{"formula": "Ti₃Nb₂ intermetallic", "sg": "I4/mmm, no. 139", "xc": "r2SCAN+D3(BJ)", "atomic volume [A^3/atom]": 17.0}
{"formula": "ordered PbSe₀.₄Te₀.₆", "sg": "I4/mmm, no. 139", "xc": "PET-OMat-S (machine-learned potential)", "atomic volume [A^3/atom]": 33.3}
{"formula": "vanadium tin germanide (V₃Sn₅Ge)", "sg": "C2, no. 5", "xc": "r2SCAN meta-GGA", "atomic volume [A^3/atom]": 18.9}
{"formula": "TaNb₂Mo₉ intermetallic", "sg": "Immm, no. 71", "xc": "r2SCAN meta-GGA", "atomic volume [A^3/atom]": 16.1}